Crystal; Symmetry; Case; Functional; Remark; Result
extra N atom at an interstitial site near the SiO2/Si3N4 interface; -; in a-Si3N4, 3.1 Å from interface 1, nearest neighbours 1 N + 2 Si (q = +1) and 3 Si (q = -3); HSE; "one site in one model; the glass itself may hold the carrier; this method missed its lab check"; "+1/0 trap level above the valence band edge of amorphous Si3N4 0.87 eV; Ec − E(+1/0), amorphous Si3N4 3.58 eV; +1/0 trap level above the valence band edge of amorphous SiO2 3.28 eV; Ec − E(+1/0), amorphous SiO2 4.19 eV"
the first transition state in the aqueous cleavage of the Si-Ge bond of Si(OH)3-Ge(GeH3)3 (a cluster model of SiGe) by OH⁻; -; "3 further explicit waters, etchant at 1 mol/L, associative path; at this point: Si-O forms"; ωB97M-V/SMD//B3LYP-D4; -; "Si(central)–Ge(leaving) Wiberg index 0.83; charge of the central Si in Knizia's intrinsic atomic orbital scheme 1.59 e; q_IAO(leaving Ge) -0.23 e; bond order (Wiberg) of the nascent Si–O bond 0.22"
amorphous In-Zn-O with In:Zn = 5:1; -; "O atom (bonded to 3 In; 2.39 Å from the defect) at interstitial H (charge -1; as H on metal; nearest metals Zn at 1.7 Å, In at 1.9 Å, In at 2.3 Å, In at 3.1 Å and In at 3.4 Å)"; LAK on r2SCAN geometries; "such values missed their lab check; a learned potential made the glass; usually not the lowest form at this charge"; ¹⁷O quadrupolar coupling constant C_Q 3.62 MHz
NH2 adsorbed on AlN(0001), with three F for every four top Al atoms; -; coverage 1.00 per nm², intact; r2SCAN+rVV10; "the slab has an unscreened polarization field; a bond of the surface opens"; "shortest bond length between an N atom of the adsorbate and an Al atom of the surface 1.93 Å; closest H···F hydrogen-bonding contact, adsorbate N-H as donor 2.06 Å; largest change in d(N–H) from the free to the adsorbed molecule -0.003 Å"
anatase TiO2; I41/amd; Mg on Ti's site, net spin 2 μB at charge +2 and 1 μB at charge +1; HISS; "the same atoms are lower as another defect; the host also self-traps holes; from an extrapolated curve; such barriers missed their lab check, and real ones can be far lower"; "height of the crossing point above the initial-state minimum in the configuration coordinate diagram, hole capture at q = +1 0.03 eV; ΔEb for h⁺ capture (Marcus), initial charge state +1 0.03 eV"
α-cristobalite SiO2(101) with 4.9 single silanols per nm²; -; reaction O-H* + Co(MeCp)2 → O-Co(MeCp)* + MeCpH (first ligand exchange), 1.63 nm² cell; rev-vdW-DF2//r2SCAN+rVV10; "not checked against measurements; its electronic state is in doubt"; "reaction energy ΔE, separated reactants → separated products 1.43 eV; overall reaction energy at the best site found, separated reactants to separated products 1.17 eV; energy required to desorb the gaseous product 1.15 eV"
elementary step CH3* → CH2* + H* on the Si-precovered (15.8 per nm²) Si-terminated PtSi(011) surface, axes b < a < c; -; slab area 1.58 × 10⁻¹⁴ cm² per cell; harmonic transition-state theory on optB88-vdW//rev-vdW-DF2; "the same calculation in rev-vdW-DF2 missed its lab check on clean surfaces' barriers; the surface itself rearranges; the layer rearranges into a lower form than its reference; an adsorbed state may be short-lived; the barrier may be too high, as the path starts above the reactants' lowest state; the search may have missed a lower arrangement of the layer"; log10 of the reverse rate constant in s⁻¹ at 300 °C, per site at unit coverages -4.8
amorphous multicomponent oxide with In, Ga and Zn cations in a mole ratio of 4:1:1; -; "Ga atom (neighbours O at 1.86, 1.88 and 1.94 Å; H at 1.55 Å; nearest metal In at 3.01 Å; 1.55 Å from the defect) at an O vacancy holding one H (charge -1; as H on metal; the missing O was bonded to 1 In and 2 Ga; nearest metals Ga at 1.6 Å, In at 1.7 Å, Ga at 2.1 Å, In at 3.5 Å and In at 3.6 Å)"; r²SCAN; "not checked against measurements; a learned potential made the glass; it may ionize in a larger cell; metals trap two of the electrons, and in HSE06 such forms are almost never as stable as charge +1; without the cell's charged background, about 0.2 eV higher per unit of positive charge; with the core hole its sign may differ"; "Ga 1s binding energy shift in the initial-state approximation, relative to the Ga mean in the pristine film 0.14 eV; Ga 1s binding energy shift in the initial-state approximation, relative to the same atom without the defect 0.03 eV"
wz-Al0.75Sc0.25N with Hf and compensating vacancies on 6.25% and 2.08% of the cation lattice sites, respectively; -; (0001)-oriented film at -3% epitaxial strain, biaxial, one Al32Sc12Hf3N48 special quasirandom structure, uniform switching through the hexagonal layered (h-BN-type) phase; GGA-PBEsol; not checked against measurements; "polarization reversal barrier 344.1 meV per formula unit; energy of the polarization-reversed state with respect to the starting state, for a fixed dopant arrangement 9.0 meV per formula unit; ferroelectric polarization Ps along c, half of the total reversal 2P_s 118.7 μC cm⁻²"
rhombohedral ZnInGaO4; R3m; Mn_Ga, ordered model, q = 0, 4 unpaired e⁻, orientational average; r2SCAN + T-matrix and Boltzmann transport; "this method missed its lab check; leaves out scattering by the defect's spin or reorientation; the real, disordered material conducts heat much less well"; "κ_lat(300 K) at a defect concentration of 1×10¹⁷ cm⁻³ 24.0 W/mK; lattice thermal conductivity at room temperature for a defect concentration of 1 × 10¹⁸ cm⁻³ 24.0 W/mK; 300 K lattice thermal conductivity at a defect density of 1E19 cm-3 23.9 W/mK; lattice thermal conductivity (LTC) with 1 × 10^20 defects/cm^3 at room temperature 23.3 W/mK; phonon thermal conductivity at room temperature and a defect density of 1 × 10²¹ cm⁻³ 20.0 W/mK"
heavily doped Si (Fd-3m) with In substituting for 0.781% of the host atoms (3.9×10²⁰ cm⁻³); -; periodic dopants in the neutral charge state, lattice vectors of the r2SCAN-relaxed undoped host, spin-orbit effects omitted; LAK on r2SCAN geometries; not checked against measurements; "energy of the lowest VBM-derived level in the doped crystal relative to the undoped VBM -0.332 eV; spectral weight (SW) of the lowest of the levels split from the top of the valence band 24 %; shift caused by doping in the second lowest of the levels split from the top of the valence band 0.165 eV; spectral weight of the second-lowest sublevel of the split valence band edge 74 %"
the reaction AlH(CH3)2* → Al(CH3)2* + H* on Al-terminated RuAl(100) precovered with 16.7 O per nm²; -; 1.07 nm² cell; r2SCAN+rVV10//rev-vdW-DF2; "the same calculation in rev-vdW-DF2 missed its lab check on clean surfaces' barriers; the surface itself rearranges; the layer rearranges into a lower form than its reference; an adsorbed state may be short-lived; the layer has a lower arrangement that the search missed; only an estimate, as no saddle converged"; reverse barrier referenced to the products adsorbed separately 1.88 eV
cubic diamond (C); -; Sn_C–H_i pair, spin magnetic moments of 1 and 0 μB in charge states 0 and -1, respectively; HSE; "the pair isn't bound at some charges; such energies were too low in their lab check"; "vertical optical emission energy, conduction band to defect, charge 0 before capture 1.18 eV; Franck-Condon photoionization energy for electron release from charge -1 1.82 eV; vertical photoluminescence energy for hole capture at charge -1 3.47 eV; vertical excitation energy from the VBM to the defect level, initial charge state 0 4.12 eV"
first transition state in the aqueous cleavage of the Si-O bond of Si(OH)3-OSn(OH)3 (a cluster model of a silicate of Sn) by water; -; "3 further explicit waters, in pure water, associative path; at this point: Si-O forms"; ωB97M-V/SMD//B3LYP-D4; -; "Si(central)–O(leaving) Wiberg index 0.56; charge of the central Si in Knizia's intrinsic atomic orbital scheme 1.89 e; q_IAO(leaving O) -0.86 e; bond order (Wiberg) of the nascent Si–O bond 0.22"
SiH2F2(a) → SiH2F(a) + F(a) on CoSi2(110)-Co/Si; -; -; harmonic transition-state theory on RPBE//rev-vdW-DF2; "a lower path, on which other bonds change too, may exist; it probably has a faster way to split; a reactant or product has no intact minimum"; log10 of the reverse rate constant in s⁻¹ at 300 °C, per site at unit coverages -0.5
amorphous multicomponent oxide with In, Ga and Zn cations in a mole ratio of 3:1:1; -; In atom (bonded to 5 O at 2.06 to 2.24 Å), defect-free, melt-quenched sample 5; r2SCAN with semicore states; "such values missed their lab check, which had only other elements; a learned potential made the glass"; ¹¹⁵In NMR quadrupolar coupling parameter C_Q -196 MHz
O_i point defect near the interface of a-HfO2 on a-InGa3Zn2O8; -; 2.5 Å into amorphous HfO2 from interface 1, bonded to 2 Hf + 1 O at charge +2 and to 3 Hf + 1 Zn at charge -2; TASK; "one site in one model; one charge is only metastable; the glass itself may hold the carrier; the defect moves or rebonds away from this site; the same calculation in HSE06 missed its lab check"; +1/0 trap level above the valence band edge of amorphous InGa3Zn2O8 0.21 eV
Ga2O3 (amorphous); -; "O atom (bonded to 3 Ga; 2.76 Å from the defect) at an O vacancy holding one H (charge -1; as H on metal; the missing O was bonded to 3 Ga; nearest metals Ga at 1.7 Å, Ga at 1.9 Å, Ga at 2.1 Å, Ga at 3.1 Å and Ga at 3.3 Å)"; r²SCAN; "such values missed their lab check; a learned potential made the glass; metals trap two of the electrons; includes a lasting rearrangement of the glass"; "¹⁷O quadrupolar coupling constant C_Q 4.37 MHz; asymmetry ηQ of the quadrupole coupling tensor 0.39"
SiHMe3 adsorbed on Si(111), with one CH3 on each top Si atom; -; associative (non-dissociative) adsorption at 0.87 nm⁻²; r2SCAN+rVV10; -; "net charge of the adsorbed species by Bader partitioning 0.00 e; adsorption-induced change in vacuum level, ΔE_vac 0.18 eV"
amorphous multicomponent oxide with In, Ga and Zn cations in a mole ratio of 1:2:1; -; "O atom (bonded to 2 In and 2 Ga; 3.75 Å from the defect) at an O vacancy (charge +2; the missing O was bonded to 1 In and 3 Ga; nearest metals In at 2.0 Å, Ga at 2.3 Å, Ga at 2.3 Å, Ga at 2.6 Å and Ga at 3.4 Å)"; LAK on r2SCAN geometries; "such values missed their lab check; a learned potential made the glass; includes a lasting rearrangement of the glass"; ¹⁷O quadrupolar coupling constant C_Q 2.13 MHz
Ge(100)-(2×1) with two Cl atoms per dimer, one at each end; -; "Ru atom (in O4Ru; bonded to 4 O) of reacted RuO4 (inserted into a surface bond), areal coverage of 0.78 per square nanometer"; PBEsol ΔSCF on r2SCAN+rVV10 geometries; "its lab check passed, but had no case like this; its calibration, in a metal, may not carry over; other products may be lower; less sure, as electrons probably drifted into a level that the hole pulls down; less sure for a transition metal in a compound"; Ru 3d5/2 core ionization energy (relative to the vacuum level of the surface with no adsorbate, calibrated using one experimental peak) 287.84 eV
aqueous cleavage of the Ge-O bond of Ge(GeH3)3-OH (a cluster model of germanium) by F⁻; -; 3 additional explicit H₂O, etchant at 1 mol L⁻¹, associative reaction path; ωB97M-V/SMD//B3LYP-D4; "this method missed its lab check; the change with temperature is unreliable; rough, as its top isn't a saddle"; common logarithm of the transition-state theory (TST) rate per bond per second in 1 molar etchant at 80 °C -0.1
orthorhombic HfSi2; Cmcm; -; r²SCAN; not checked against measurements; bulk ballistic G/A along [100] (T = 300 K) 0.365 ×10¹⁵ S/m²
ferroelectric orthorhombic HfO2; -; Al_Hf–F_O pair, charge -1, spin 1/2, on the O site with 3 Hf at a mean 2.10 Å, about C1 symmetry, nucleus: Al with 5 O at 1.89 to 2.00 Å and 1 F at 1.94 Å, part of the defect, 3.94 Å from the atom with the most spin; PBEsol on HSE06 geometries; "this charge is never the stable one; the electron may be partly the host's own; the isotropic part lacks core polarization"; "²⁷Al Fermi contact coupling A_iso 0.04 MHz; ²⁷Al anisotropic hyperfine constant b (A∥ = a + 2b) -0.37 MHz"
2H-MoS2; P63/mmc; H_i, spin magnetic moments of 0 and 1 μB in charge states +1 and 0, respectively; DD-r2SCAN; -; "mass-weighted structural difference ΔQ = (Σ mi ΔR_i²)^½ between charge states +1 and 0 2.17 amu^½ Å; max. atomic displacement, +1/0 1.10 Å"
4H-SiC; -; Ti_Si–H_i pair, at the k site of Si, total magnetic moment 0 μ_B for q = +1 and 1 μ_B for q = 0; HISS; "one charge is never the lowest (negative U); one vibration describes it poorly; from an extrapolated curve; such barriers missed their lab check, and real ones can be far lower"; Eb,n (classical, CC diagram, q = +1 before capture) 0.59 eV
Hf0.5Zr0.5O2 (polar orthorhombic, No. 29) doped with Ta on 12.5% of cation sites and N on 6.25% of anion sites; -; zero stress, single Hf14Zr14Ta4O60N4 SQS, homogeneous polarization switching via Pbcm, O ions crossing the cation planes; r²SCAN; "the same calculation in r2SCAN+rVV10 missed its lab check; real films switch at far lower fields"; "forward intrinsic coercive field (maximum-slope estimate from the switching path) 15.9 MV/cm; theoretical intrinsic coercivity from the steepest slope of the polarization-reversal path, backward 16.0 MV/cm"
amorphous-phase HfF4; -; reaction Hf* + 4 F* + 4 H2(g) → Hf vacancy + HfH4(g) + 4 HF(g) at a top Hf atom (originally bonded to 6 F), periodic surface cell, 1.39 nm² in area; rev-vdW-DF2//r2SCAN+rVV10; "r2SCAN+rVV10 missed its lab check on which materials etch; one site of one small amorphous model"; overall reaction energy, normalized per atom removed 11.64 eV
hydroxylated wz-ZnO(10-10) surface bearing 3.0 terminal and 3.0 bridging OH plus 3.0 H2O per nm²; -; reaction O-H* + SiH3(NiPr2) → O-SiH3* + HNiPr2 (first ligand exchange), slab model with a 1.34 nm² lateral cell; HSE06-D3(BJ)//r2SCAN+rVV10; "r2SCAN+rVV10 missed its lab check on barriers; a higher saddle may lie on the way; a lower path may exist; the saddle covers only a later part of the step; the saddle covers only part of the step; the saddle may be that of another motion"; reverse activation barrier, largest minimum-to-saddle rise 0.51 eV
N at the coincidence-site interface joining Mo(001) to TiN(001); -; areal solute density 1/0.79 nm⁻², commensurate 8:9 surface cells, θ = 45°, ε(TiN) = -0.7%, -0.7%; GGA-PBEsol; "the same calculation in r2SCAN missed its lab check; an idealized interface, with no sites tried inside the TiN"; solute-induced change in the work of separation per solute atom in the Rice-Wang model, solute on the TiN side after fracture (negative = embrittling) 2.03 eV
amorphous multicomponent oxide with In, Ga and Zn cations in a mole ratio of 2:3:1; -; O atom (bonded to 3 Ga at 1.90 to 1.94 Å), defect-free, melt-quenched sample 8; LAK on r2SCAN geometries; "such values missed their lab check; a learned potential made the glass"; ¹⁷O quadrupolar coupling constant C_Q 4.54 MHz
cubic Al; Fm-3m; B-O interstitial pair, 108-site cell, pair separation 4.42 Å, no common host neighbours, B with 6 and O with 4 Al neighbours; RPBE on rescaled r2SCAN geometries; not checked against measurements; pair binding energy (positive when binding is favorable) -0.017 eV